Relaxed structures from a DFT study of Al on Hf's site in a stack of amorphous HfO2 between TiN(001) electrodes

They can include metastable forms and reference structures, such as a clean host or a free molecule. Learned potentials proposed many of the starting structures, and made any amorphous part.

A periodic cell (AlHf52N65O106Ti65), relaxed in r2SCAN:
289
Lattice="10.79 0 0 0 10.79 0 -0.3902 -0.1193 27.2244" pbc="T T T"
Ti 2.401 0.713 0.046
Ti 5.696 5.714 0.031
N 1.147 6.933 0.039
N 9.427 8.64 0.002
N 0.32 0.308 0.067
N 4.476 1.156 0.062
Ti 6.532 1.671 0.073
N 8.624 1.984 0.075
Ti 10.694 2.308 0.091
Ti 8.162 4.061 0.064
Ti 1.618 4.916 0.055
N 7.77 6.145 0.06
Ti 9.848 6.548 0.088
Ti 3.24 7.337 0.054
Ti 7.315 8.136 0.068
Ti 0.754 9.035 0.105
Ti 4.867 9.874 0.079
Ti 9.068 10.769 0.116
N 2.393 0.731 2.139
Ti 4.467 1.146 2.136
N 6.536 1.573 2.144
N 10.696 2.388 2.131
Ti 1.996 2.796 2.107
N 4.049 3.226 2.098
Ti 6.112 3.632 2.103
N 8.193 4.058 2.134
Ti 10.286 4.473 2.094
N 1.566 4.872 2.117
Ti 3.617 5.301 2.099
N 5.702 5.714 2.102
N 9.856 6.541 2.147
Ti 1.146 6.94 2.149
N 3.222 7.367 2.121
Ti 5.304 7.79 2.14
N 7.364 8.209 2.127
Ti 9.437 8.608 2.09
Ti 2.811 9.445 2.068
N 4.874 9.865 2.145
Ti 6.936 10.303 2.08
Ti 0.318 0.326 2.167
Ti 8.615 1.984 2.16
Ti 7.777 6.134 2.152
N 0.733 9.029 2.16
N 9.031 10.702 2.155
Ti 10.684 2.39 4.227
N 1.968 2.807 4.236
Ti 4.04 3.229 4.23
N 6.115 3.64 4.224
Ti 8.193 4.051 4.237
N 10.272 4.466 4.234
Ti 1.566 4.877 4.222
N 3.627 5.295 4.233
Ti 5.691 5.713 4.234
N 7.782 6.129 4.247
N 1.141 6.956 4.24
Ti 3.211 7.384 4.238
N 5.293 7.79 4.227
Ti 7.374 8.219 4.248
N 2.802 9.451 4.249
N 6.949 10.28 4.247
N 0.311 0.319 4.277
Ti 2.387 0.722 4.276
N 4.456 1.151 4.258
Ti 6.535 1.553 4.262
N 8.61 1.976 4.256
Ti 9.859 6.545 4.262
N 9.442 8.619 4.253
Ti 0.726 9.043 4.253
Ti 4.873 9.86 4.256
Ti 9.023 10.688 4.277
N 4.032 3.222 6.342
Ti 6.116 3.627 6.334
N 5.705 5.712 6.321
Ti 7.789 6.117 6.35
Ti 1.116 6.959 6.327
N 3.213 7.375 6.329
Ti 5.311 7.799 6.314
Ti 0.299 0.334 6.389
N 2.367 0.75 6.38
Ti 4.44 1.173 6.401
N 6.53 1.557 6.363
Ti 8.6 1.981 6.355
N 10.671 2.393 6.395
Ti 1.941 2.803 6.363
N 8.192 4.045 6.354
Ti 10.28 4.465 6.351
N 1.548 4.882 6.38
Ti 3.629 5.274 6.382
N 9.857 6.535 6.371
N 7.378 8.202 6.353
Ti 9.456 8.608 6.394
N 0.72 9.041 6.366
Ti 2.787 9.468 6.427
N 4.872 9.871 6.364
Ti 6.948 10.271 6.401
N 9.02 10.69 6.401
Ti 3.221 7.348 8.311
Ti 2.302 0.789 8.443
Ti 6.551 1.552 8.422
Ti 4.037 3.297 8.407
N 6.11 3.629 8.388
Ti 8.181 3.988 8.425
Ti 5.715 5.74 8.376
N 1.143 6.972 8.431
N 5.295 7.795 8.412
Ti 7.374 8.217 8.414
Ti 0.697 8.998 8.421
Ti 4.919 9.804 8.413
N 8.566 1.962 8.494
N 1.932 2.826 8.47
N 10.267 4.461 8.453
Ti 1.502 4.878 8.515
N 3.628 5.334 8.535
N 7.789 6.104 8.512
Ti 9.923 6.502 8.453
N 9.471 8.603 8.547
Ti 9.006 10.7 8.487
N 0.291 0.338 8.575
N 4.426 1.184 8.552
Ti 10.634 2.445 8.565
N 2.808 9.422 8.554
N 6.941 10.243 8.591
O 5.719 5.754 10.416
O 10.304 2.275 10.539
O 8.144 4.05 10.47
O 7.61 8.125 10.458
O 0.725 9.22 10.532
O 2.404 0.581 10.642
O 6.511 1.337 10.599
O 4.051 3.344 10.586
O 1.669 5.175 10.573
O 9.793 6.477 10.6
O 4.771 10.061 10.613
Hf 4.411 1.412 10.714
Hf 3.759 5.343 10.735
Hf 7.662 5.981 10.738
Hf 2.81 9.255 10.692
O 8.977 10.585 10.717
O 3.417 7.383 11.103
Hf 0.241 0.575 11.235
Hf 9.689 8.467 11.211
Hf 6.766 9.868 11.244
Hf 8.235 2.262 11.395
Hf 0.572 5.563 12.196
O 5.681 8.539 12.497
O 8.252 8.916 12.651
O 1.216 1.384 12.81
O 4.136 1.63 12.77
O 7.222 3.175 12.84
O 4.221 5.39 12.802
O 7.55 6.325 12.758
O 10.535 7.383 12.774
O 2.602 9.263 12.819
O -0.147 9.879 12.812
O 6.981 0.303 12.924
O 9.517 1.518 12.878
O 9.994 4.337 12.936
O 1.854 3.987 13.068
Hf 4.049 7.479 13.288
O 1.911 6.6 13.547
Al 6.998 7.923 13.611
Hf 2.724 0.433 13.732
Hf 3.759 3.58 13.684
Hf 8.911 10.524 13.797
Hf 0.32 2.874 14.016
Hf 7.82 4.667 13.969
Hf 0.862 8.423 14.133
O 5.636 7.157 14.574
O 4.401 10.312 14.648
Hf 6.043 0.725 14.72
O 2.432 2.18 14.847
O 7.335 9.169 14.922
O 5.004 2.36 15.116
O 6.327 4.68 15.215
O 3.072 7.886 15.166
O 1.724 10.123 15.153
O 8.014 0.89 15.316
O 9.076 3.73 15.288
O 0.649 4.626 15.438
O 8.354 6.341 15.417
O 9.883 9.559 15.363
O -0.089 1.497 15.513
O 3.477 4.509 15.474
Hf 2.119 6.003 15.621
O 0.405 7.192 15.841
Hf 6.367 6.312 16.337
Hf 9.819 5.424 16.459
Hf 3.903 9.446 16.45
Hf 9.04 2.227 16.636
Hf 3.54 2.622 16.601
O 6.046 10.64 16.649
Hf 0.43 10.584 16.66
Hf 8.008 9.646 16.778
O 3.384 0.668 17.094
O 4.917 7.807 17.084
O 9.384 0.39 17.467
O 7.324 2.37 17.59
O 10.196 3.562 17.704
O 7.789 5.225 17.735
O 2.216 6.383 17.678
O 2.052 9.297 17.695
O 5.125 5.299 17.834
O 7.362 7.837 17.794
O 4.939 2.58 18.032
O 2.385 3.626 17.982
O 10.206 9.072 17.98
O 1.091 1.096 18.089
O 10.155 6.368 18.299
Hf 0.875 7.731 18.496
O 4.516 9.851 18.53
Hf 5.938 0.831 18.609
Hf 6.452 3.864 18.646
O 7.522 10.373 18.738
Hf 3.383 5.232 18.939
Hf 2.703 0.089 19.045
Hf 5.485 8.095 19.032
Hf 0.723 2.862 19.118
Hf 8.382 6.506 19.385
Hf 9.513 10.352 19.522
O 9.787 1.571 19.798
O 3.88 7.051 19.941
O 6.88 2.094 20.013
O 6.471 6.656 20.113
O 0.708 10.053 20.094
O 4.468 1.018 20.18
O 4.756 4.217 20.229
O 7.652 4.53 20.247
O 8.663 8.505 20.181
O 1.981 1.634 20.416
O 2.13 4.364 20.412
O 1.215 7.086 20.38
O 10.381 3.816 20.544
O 5.985 9.337 20.627
Hf 8.567 2.783 20.845
O 3.065 9.65 20.769
O 9.418 6.266 21.188
Hf 3.46 2.854 21.474
Hf 0.49 5.355 21.491
Hf 5.79 5.385 21.664
Hf 2.825 7.641 21.748
Hf 1.506 -0.016 21.817
Hf 7.674 9.074 21.843
Hf 4.733 10.451 21.797
O 9.061 10.634 21.805
O 3.309 0.969 22.549
O 4.995 3.508 22.702
O 4.201 6.176 22.665
O 6.678 7.255 22.663
O 8.438 2.387 22.769
O 1.747 6.242 22.824
O 4.284 8.682 22.789
O 2.233 3.55 22.946
O 1.72 9.121 22.92
O 7.108 4.801 23.025
Hf 8.582 6.207 23.047
O 6.446 10.39 22.965
O 0.549 1.213 23.05
O 10.109 4.814 23.115
O 9.02 8.212 23.108
Hf 9.435 0.985 23.572
Hf 2.966 5.236 24.294
Hf 5.187 7.556 24.291
Hf 1.726 2.384 24.645
Hf 5.942 3.604 24.591
Hf 2.33 9.276 24.948
O 5.127 5.555 25
O 3.09 7.258 24.994
O 8.568 10.526 24.964
O 6.113 1.623 25.085
O 10.363 2.305 25.062
O 3.613 3.308 25.103
Hf 9.849 4.313 25.096
O 9.255 6.39 25.055
O 6.946 8.288 25.131
Hf 9.21 8.477 25.12
O 4.548 9.543 25.139
Hf 6.397 10.456 25.064
O 2.133 0.506 25.173
O 1.204 4.558 25.156
O 0.345 8.933 25.225
O 7.864 3.886 25.252
N 1.605 2.64 27.086
N 5.726 3.561 27.08
N 2.43 9.298 27.136
Ti 3.672 3.096 27.208
N 9.9 4.338 27.208
N 3.24 5.184 27.191
N 4.916 7.657 27.213
N 6.562 10.213 27.187

A periodic cell (AlHf52N65O106Ti65), relaxed in HSE06:
289
Lattice="10.79 0 0 0 10.79 0 -0.3902 -0.1193 27.2244" pbc="T T T"
Ti 4.079 3.244 0.011
N 10.287 4.461 0.011
N 5.306 7.789 0.04
N 9.395 8.659 0.021
N 0.319 0.311 0.086
Ti 2.378 0.719 0.065
N 4.471 1.152 0.11
Ti 6.541 1.682 0.085
N 8.607 1.99 0.109
Ti 10.684 2.27 0.134
Ti 8.125 4.084 0.09
Ti 1.649 4.899 0.094
Ti 5.65 5.715 0.074
N 7.774 6.156 0.102
Ti 9.867 6.597 0.084
N 1.136 6.938 0.07
Ti 3.223 7.347 0.083
Ti 7.338 8.112 0.097
Ti 0.693 9.079 0.135
Ti 4.898 9.885 0.101
Ti 9.058 10.756 0.145
Ti 2.827 9.439 2.048
N 2.382 0.734 2.147
N 10.687 2.4 2.133
Ti 1.975 2.803 2.116
N 4.04 3.235 2.104
Ti 6.122 3.592 2.091
N 8.188 4.061 2.136
Ti 10.274 4.509 2.1
N 1.561 4.87 2.126
Ti 3.591 5.338 2.083
N 5.703 5.716 2.115
N 3.216 7.366 2.138
N 7.359 8.209 2.132
Ti 9.449 8.572 2.069
Ti 6.885 10.347 2.064
Ti 0.317 0.336 2.202
Ti 4.471 1.114 2.164
N 6.536 1.576 2.168
Ti 8.625 2.023 2.186
Ti 7.806 6.105 2.195
N 9.852 6.546 2.167
Ti 1.125 6.92 2.176
Ti 5.304 7.822 2.185
N 0.738 9.033 2.175
N 4.859 9.86 2.165
N 9.031 10.708 2.161
N 4.451 1.147 4.249
Ti 10.686 2.348 4.184
N 1.973 2.803 4.243
Ti 4.049 3.266 4.21
N 6.112 3.635 4.229
Ti 8.167 4.047 4.222
N 10.267 4.468 4.229
Ti 1.599 4.859 4.187
N 3.616 5.293 4.231
Ti 5.645 5.734 4.232
N 7.777 6.136 4.244
N 1.139 6.962 4.237
Ti 3.226 7.374 4.239
N 5.293 7.789 4.217
Ti 0.724 9.09 4.225
N 2.802 9.452 4.248
N 6.942 10.275 4.242
N 0.317 0.32 4.278
Ti 2.366 0.724 4.301
Ti 6.543 1.515 4.304
N 8.603 1.969 4.252
Ti 9.862 6.577 4.306
Ti 7.35 8.239 4.27
N 9.437 8.617 4.254
Ti 4.856 9.812 4.264
Ti 9.049 10.678 4.303
N 6.536 1.562 6.348
Ti 8.562 2.013 6.321
Ti 1.953 2.786 6.349
N 4.028 3.212 6.317
Ti 6.093 3.596 6.326
Ti 10.302 4.502 6.33
N 5.703 5.707 6.308
Ti 7.829 6.09 6.311
Ti 1.073 6.948 6.286
N 3.209 7.366 6.317
Ti 5.322 7.802 6.264
N 0.71 9.041 6.348
Ti 0.274 0.328 6.361
N 2.359 0.757 6.364
Ti 4.463 1.191 6.378
N 10.666 2.387 6.385
N 8.188 4.042 6.353
N 1.545 4.873 6.36
Ti 3.605 5.226 6.398
N 9.854 6.521 6.365
N 7.384 8.195 6.353
Ti 9.472 8.556 6.399
Ti 2.769 9.487 6.444
N 4.873 9.868 6.356
Ti 6.949 10.301 6.405
N 9.011 10.69 6.391
Ti 5.7 5.754 8.342
Ti 3.236 7.34 8.252
Ti 2.269 0.766 8.398
Ti 6.572 1.507 8.376
N 1.926 2.829 8.428
Ti 4.044 3.337 8.383
N 6.109 3.626 8.351
Ti 8.183 3.974 8.41
N 10.264 4.451 8.425
Ti 9.91 6.51 8.407
N 1.14 6.968 8.39
N 5.292 7.796 8.388
Ti 7.329 8.234 8.383
Ti 0.744 8.987 8.403
Ti 4.874 9.762 8.387
Ti 9.049 10.695 8.445
N 0.297 0.328 8.538
N 4.415 1.177 8.523
N 8.566 1.956 8.459
Ti 1.513 4.858 8.489
N 3.619 5.347 8.521
N 7.786 6.101 8.479
N 9.475 8.606 8.534
N 2.81 9.405 8.549
Ti 10.613 2.45 8.558
N 6.928 10.229 8.579
O 8.139 4.046 10.415
O 5.721 5.758 10.369
O 7.592 8.119 10.42
O 10.303 2.261 10.5
O 4.056 3.349 10.539
O 1.67 5.176 10.546
O 0.721 9.232 10.509
O 2.398 0.577 10.617
O 6.51 1.332 10.577
O 9.771 6.477 10.562
O 4.769 10.064 10.588
Hf 4.405 1.417 10.671
Hf 3.762 5.348 10.711
Hf 7.663 5.983 10.716
Hf 2.81 9.253 10.679
O 8.979 10.579 10.683
O 3.42 7.383 11.139
Hf 0.237 0.57 11.241
Hf 9.685 8.466 11.162
Hf 6.765 9.871 11.22
Hf 8.23 2.262 11.373
Hf 0.593 5.559 12.184
O 5.681 8.543 12.485
O 8.251 8.916 12.614
O 4.11 1.64 12.735
O 7.56 6.327 12.739
O 10.569 7.389 12.718
O 1.21 1.381 12.811
O 9.514 1.5 12.838
O 7.252 3.208 12.804
O 4.223 5.376 12.78
O 2.598 9.272 12.811
O -0.154 9.873 12.796
O 6.979 0.303 12.914
O 10.013 4.343 12.935
O 1.854 3.991 13.06
Hf 4.056 7.471 13.277
O 1.918 6.598 13.547
Al 7 7.928 13.588
Hf 2.727 0.436 13.729
Hf 3.757 3.573 13.679
Hf 8.908 10.512 13.782
Hf 0.333 2.886 14.025
Hf 7.837 4.681 13.968
Hf 0.868 8.422 14.109
O 5.657 7.154 14.563
Hf 6.049 0.707 14.72
O 4.397 10.316 14.651
O 2.435 2.185 14.84
O 7.352 9.175 14.899
O 5.001 2.343 15.093
O 1.722 10.115 15.143
O 6.345 4.68 15.213
O 3.087 7.88 15.159
O 8.02 0.881 15.31
O 9.09 3.726 15.283
O 0.66 4.624 15.446
O 8.366 6.324 15.418
O 9.886 9.566 15.358
O -0.081 1.502 15.514
O 3.477 4.502 15.469
Hf 2.125 6.009 15.623
O 0.416 7.188 15.821
Hf 6.378 6.307 16.336
Hf 9.829 5.413 16.467
Hf 3.907 9.441 16.454
Hf 9.046 2.221 16.633
Hf 3.549 2.621 16.598
O 6.055 10.63 16.645
Hf 0.436 10.582 16.655
Hf 8.014 9.654 16.77
O 3.384 0.666 17.093
O 4.926 7.804 17.089
O 9.393 0.386 17.462
O 7.334 2.374 17.591
O 10.2 3.557 17.705
O 7.79 5.23 17.746
O 2.212 6.371 17.686
O 2.061 9.294 17.7
O 5.127 5.293 17.842
O 7.365 7.839 17.792
O 4.952 2.573 18.023
O 2.401 3.612 17.998
O 10.229 9.08 17.989
O 1.096 1.086 18.099
O 10.157 6.378 18.298
Hf 0.885 7.727 18.506
O 4.523 9.849 18.526
Hf 5.951 0.83 18.611
Hf 6.455 3.862 18.652
O 7.537 10.373 18.727
Hf 3.388 5.226 18.955
Hf 5.49 8.094 19.036
Hf 2.712 0.088 19.051
Hf 0.728 2.852 19.127
Hf 8.383 6.512 19.394
Hf 9.525 10.351 19.527
O 9.793 1.572 19.804
O 3.886 7.048 19.949
O 6.886 2.099 20.008
O 6.477 6.662 20.122
O 0.713 10.06 20.119
O 4.478 1.006 20.175
O 4.757 4.219 20.245
O 8.67 8.51 20.189
O 7.646 4.531 20.255
O 1.99 1.633 20.426
O 2.13 4.357 20.428
O 1.221 7.077 20.39
O 10.385 3.817 20.547
O 6.002 9.345 20.627
Hf 8.575 2.786 20.845
O 3.07 9.65 20.777
O 9.414 6.262 21.203
Hf 3.456 2.858 21.502
Hf 0.487 5.355 21.507
Hf 5.792 5.387 21.684
Hf 1.525 -0.015 21.837
Hf 2.828 7.645 21.766
Hf 4.744 10.443 21.796
O 9.056 10.632 21.82
Hf 7.68 9.074 21.858
O 3.326 0.968 22.544
O 4.986 3.532 22.725
O 4.205 6.185 22.687
O 6.685 7.248 22.676
O 8.462 2.387 22.763
O 1.756 6.236 22.831
O 4.302 8.678 22.785
O 1.747 9.127 22.943
O 2.237 3.541 22.981
O 7.107 4.802 23.047
O 6.441 10.374 22.987
O 0.555 1.188 23.088
O 10.114 4.83 23.142
Hf 8.582 6.206 23.066
O 9.014 8.208 23.132
Hf 9.436 0.984 23.587
Hf 2.963 5.239 24.314
Hf 5.178 7.562 24.3
Hf 5.936 3.617 24.622
Hf 1.716 2.395 24.692
O 5.12 5.565 25.021
O 3.091 7.262 25.012
Hf 2.32 9.277 25
O 8.56 10.529 24.979
O 6.11 1.633 25.107
O 10.354 2.315 25.086
O 3.61 3.316 25.138
Hf 9.848 4.324 25.137
O 9.251 6.39 25.081
Hf 9.2 8.474 25.145
Hf 6.388 10.462 25.096
O 2.132 0.518 25.216
O 1.202 4.558 25.184
O 6.93 8.287 25.166
O 4.538 9.539 25.162
O 7.858 3.902 25.291
O 0.335 8.947 25.256
N 1.607 2.639 27.101
N 5.717 3.574 27.089
N 3.234 5.19 27.19
N 2.424 9.309 27.161
N 6.565 10.215 27.212
